First-principles data

1. monoclinic CdZnMg4O6 [C2/m]: PBEsol mean Zn–neighbor distance (6 nearest neighbors) 2.160 Å, mean Cd–neighbor distance (6 nearest neighbors) 2.272 Å